We ran DFT (r2SCAN) on a neutral native Ir interstitial (Ir_i) in iridium mercury oxide (Ir2HgO6) in P-31m (27-atom cell) and found that its largest shift of a host atom is 0.457 Å.

When a neutral Sr-site vacancy (V_Sr) in SrMgCu2 intermetallic in P63/mmc (32-atom cell) is calculated with DFT (r2SCAN), the largest shift of a host atom is 0.130 Å.

When neutral interstitial O (O_i) in Cd3Se2Te in I-4m2 (30-atom cell) is calculated with hybrid DFT (HSE06), the largest shift of a host atom is 0.506 Å.

When a neutral Sc-site vacancy (V_Sc) (site 3 of 3) in Sc5Ag4In intermetallic in P4/mmm (40-atom cell) is calculated with DFT (r2SCAN), the largest shift of a host atom is 0.218 Å.

When a neutral native Sr interstitial (Sr_i) in Sr3ScIn12 intermetallic in P4/mmm (32-atom cell) is calculated with DFT (r2SCAN), the largest shift of a host atom is 2.749 Å.

When a neutral La interstitial in LaSAt in R-3m (24-atom cell) is calculated with r²SCAN+D3(BJ), the largest shift of a host atom is 0.163 Å.

We ran DFT (r2SCAN) on neutral antisite As on the Al sublattice (As_Al) (next to 1 N) in Al4NPAs2 in Pmm2 (32-atom cell) and found that its largest shift of a host atom is 0.529 Å.

We ran DFT (r2SCAN) on neutral interstitial B (B_i) in palladium gold phosphide (Pd3AuP8) in R-3 (24-atom cell) and found that its largest shift of a host atom is 0.196 Å.

When a neutral native P interstitial (P_i) in InB4P5 in Cm (30-atom cell) is calculated with DFT (r2SCAN), the largest shift of a host atom is 1.021 Å.

We ran DFT (r2SCAN) on a neutral native Si interstitial (Si_i) in uranium rhenium silicide (U4Re7Si6) in Im-3m (34-atom cell) and found that its largest shift of a host atom is 0.382 Å.

When neutral interstitial Al (Al_i) in tantalum phosphide (TaP) in I41md (36-atom cell) is calculated with DFT (r2SCAN), the largest shift of a host atom is 0.283 Å.

When neutral interstitial Ar (Ar_i) in Cu2SiSe3 in Imm2 (30-atom cell) is calculated with DFT (r2SCAN), the largest shift of a host atom is 1.063 Å.

We ran DFT (r2SCAN) on a neutral native Ca interstitial (Ca_i) in calcium indium tin oxide (CaIn2SnO6) in R3 (30-atom cell) and found that its largest shift of a host atom is 0.645 Å.

We ran DFT (r2SCAN) on neutral interstitial B (B_i) in hafnium titanium nitride (Hf5TiN6) in R32 (48-atom cell) and found that its largest shift of a host atom is 0.586 Å.

When a neutral native O interstitial (O_i) in cesium bismuth niobium oxide (CsBiNb2O7) in Pmc21 (44-atom cell) is calculated with DFT (r2SCAN), the largest shift of a host atom is 0.638 Å.

We ran DFT (r2SCAN) on a neutral O interstitial in InGa3Al3Sb7 in P1 (28-atom cell) and found that its largest shift of a host atom is 0.534 Å.

When neutral interstitial O (O_i) in Ti7Co6 intermetallic in R-3m (52-atom cell) is calculated with DFT (r2SCAN), the largest shift of a host atom is 0.351 Å.

We ran DFT (r2SCAN) on a neutral native O interstitial (O_i) in Lu2O2Se in P63/mmc (30-atom cell) and found that its largest shift of a host atom is 0.478 Å.

When a neutral Te-site vacancy (V_Te) (7-fold site) in cesium barium tin telluride (Cs2BaSn2Te4) in C2/m (27-atom cell) is calculated with hybrid DFT (HSE06), the largest shift of a host atom is 0.447 Å.

We ran DFT (r2SCAN) on neutral interstitial C (C_i) in Zr2NbPt9 intermetallic in P4/mmm (24-atom cell) and found that its largest shift of a host atom is 0.179 Å.

When a neutral N interstitial in Pd12NiSn3 in P4/mmm (32-atom cell) is calculated with DFT (r2SCAN), the largest shift of a host atom is 0.236 Å.

We ran DFT (r2SCAN) on a neutral Au interstitial in Ba2Au3Sn4As in P-4m2 (30-atom cell) (remark: doubtful: a label or description may not fit the structure that was computed) and found that its largest shift of a host atom is 2.711 Å.

We ran DFT (r2SCAN) on a neutral native Sc interstitial (Sc_i) in scandium indium nitride (Sc4InN3) in P63/mmc (48-atom cell) and found that its largest shift of a host atom is 0.918 Å.

When a neutral native Cu interstitial (Cu_i) in Ca6Au5Cu intermetallic in Cmmm (36-atom cell) is calculated with DFT (r2SCAN), the largest shift of a host atom is 1.089 Å.

When a neutral Se-site vacancy (V_Se) (3-fold site) in sodium aluminum selenide (NaAlSe2) in C2/m (32-atom cell) is calculated with hybrid DFT (HSE06), the largest shift of a host atom is 0.319 Å.

We ran DFT (r2SCAN) on a neutral C interstitial in Nb5Ga2Sb in I4/mcm (32-atom cell) and found that its largest shift of a host atom is 0.066 Å.

We ran DFT (r2SCAN) on neutral antisite Ge on the Ru sublattice (Ge_Ru) (site 3 of 3) in scandium ruthenium germanide (Sc6Ru5Ge) in Immm (24-atom cell) and found that its largest shift of a host atom is 0.150 Å.

When a neutral native Mg interstitial (Mg_i) in MgAg5Zn intermetallic in P4/mmm (28-atom cell) is calculated with DFT (r2SCAN), the largest shift of a host atom is 0.139 Å.

When a neutral native Se interstitial (Se_i) in zinc aluminum selenide (ZnAl2Se4) in P-42m (56-atom cell) is calculated with DFT (r2SCAN), the largest shift of a host atom is 1.017 Å.

When a neutral Cu interstitial in MoBr3 in Pmmn (32-atom cell) is calculated with rVV10, the largest shift of a host atom is 0.235 Å.

When neutral interstitial O (O_i) in rubidium mercury thallium chloride (RbHgTlCl6) in P312 (27-atom cell) is calculated with DFT (r2SCAN), the largest shift of a host atom is 1.450 Å.

We ran DFT (r2SCAN) on a neutral Pd-site vacancy (V_Pd) (12-fold site) in calcium yttrium palladium silicide (CaYPd5Si2) in P4/mmm (36-atom cell) and found that its largest shift of a host atom is 0.176 Å.